DFT results

## BaCO3 (space group Ama2)
HSE06+BSE results
binding energy of the first direct exciton: 2.320 eV
n at 589 nm including e–h interaction: 1.729
experimental value: BaCO3 (Pnma): refractive index 1.6 (pigment)

## Al2SeSCl2 (space group P-1)
HSE06+BSE results
binding energy of the first direct exciton: 0.813 eV
n at 589 nm including e–h interaction: 2.066

## AgSnGaF6 (space group P312), ε_biax = -3% in the (11-20) plane
HSE06+BSE results
binding energy of the first direct exciton: 1.609 eV

## Ba3HfZrTiO9 (space group P3m1), ε_biax = -1% in the (0001) plane
HSE06+BSE results
binding energy of the first direct exciton: 0.728 eV
lowest dipole-allowed exciton energy: 3.886 eV
n at 589 nm including e–h interaction: 2.229

## TiSb2O6F2 (space group P-3)
HSE06+BSE results
binding energy of the first direct exciton: 1.358 eV
lowest dipole-allowed exciton energy: 3.402 eV
n at 589 nm including e–h interaction: 2.036

## InBF4 (space group I-42m)
HSE06+BSE results
binding energy of the first direct exciton: 1.295 eV
lowest dipole-allowed exciton energy: 4.308 eV
n at 589 nm including e–h interaction: 1.750

## MgOBr (space group C2/m)
HSE06+BSE results
binding energy of the first direct exciton: 2.523 eV

## GeSiN2O (space group Cm), ε_biax = +1.5% in the (001) plane
HSE06+BSE results
binding energy of the first direct exciton: 0.507 eV
lowest dipole-allowed exciton energy: 4.793 eV
n at 589 nm including e–h interaction: 2.001

## LiNbO3-type ZnTiO3 (space group R3c)
HSE06+BSE results
binding energy of the first direct exciton: 0.615 eV
lowest dipole-allowed exciton energy: 4.202 eV
n at 589 nm including e–h interaction: 2.350

## HgMoO4 (space group C2/c)
HSE06+BSE results
binding energy of the first direct exciton: 0.603 eV
n at 589 nm including e–h interaction: 2.379

## Ba3V2O8 (space group R-3m), at 4 GPa
HSE06+BSE results
binding energy of the first direct exciton: 1.884 eV
lowest dipole-allowed exciton energy: 3.814 eV
n at 589 nm including e–h interaction: 2.022

## ZrSiO4 (space group I41/amd), +1% biaxial strain in the (110) plane
HSE06+BSE results
binding energy of the first direct exciton: 0.895 eV
lowest dipole-allowed exciton energy: 5.809 eV
n at 589 nm including e–h interaction: 2.042
experimental value: unstrained ZrSiO4 (zircon, I41/amd): refractive index 1.95 (average)

## RbLiCl2 (space group P4/nmm), +0.8% uniaxial strain along [001]
HSE06+BSE results
binding energy of the first direct exciton: 0.886 eV
lowest dipole-allowed exciton energy: 5.530 eV
n at 589 nm including e–h interaction: 1.744

## CsKAg2O4 (space group C2)
HSE06+BSE results
binding energy of the first direct exciton: 2.100 eV
lowest dipole-allowed exciton energy: 2.301 eV

## CsInW2O8 (space group P-3m1), ε_biax = -1% in the (10-10) plane
HSE06+BSE results
binding energy of the first direct exciton: 2.347 eV
lowest dipole-allowed exciton energy: 4.594 eV
n at 589 nm including e–h interaction: 1.771

## PNO (space group P32)
HSE06+BSE results
binding energy of the first direct exciton: 1.444 eV
lowest dipole-allowed exciton energy: 6.086 eV
n at 589 nm including e–h interaction: 1.844

## B2O3-II
HSE06+BSE results
binding energy of the first direct exciton: 1.262 eV
lowest dipole-allowed exciton energy: 9.841 eV
n at 589 nm including e–h interaction: 1.685
experimental value: B2O3 (amorphous): refractive index 1.45

## HfSiO4 (space group I41/amd), -2% uniaxial strain along [110]
HSE06+BSE results
binding energy of the first direct exciton: 1.008 eV
lowest dipole-allowed exciton energy: 6.629 eV
n at 589 nm including e–h interaction: 2.014

## Bi3SbO8 (space group P-1)
HSE06+BSE results
binding energy of the first direct exciton: 0.526 eV
lowest dipole-allowed exciton energy: 2.591 eV

## Zn4SeS3Br4 (space group P1)
HSE06+BSE results
binding energy of the first direct exciton: 0.767 eV

## CsInMo2O8 (space group P-3m1), on the lattice of RbInMo2O8
HSE06+BSE results
binding energy of the first direct exciton: 2.442 eV
lowest dipole-allowed exciton energy: 4.084 eV
n at 589 nm including e–h interaction: 1.823

## Sr2Ta2O7 (space group C2/m), cell parameters taken from Ca2Ta2O7
HSE06+BSE results
binding energy of the first direct exciton: 1.460 eV
lowest dipole-allowed exciton energy: 4.918 eV
n at 589 nm including e–h interaction: 1.931

## CsCdSbCl6 (space group P312)
HSE06+BSE results
binding energy of the first direct exciton: 1.121 eV
lowest dipole-allowed exciton energy: 3.283 eV
n at 589 nm including e–h interaction: 2.054

## MgCN2 (space group P63/mmc)
HSE06+BSE results
binding energy of the first direct exciton: 1.260 eV
n at 589 nm including e–h interaction: 1.930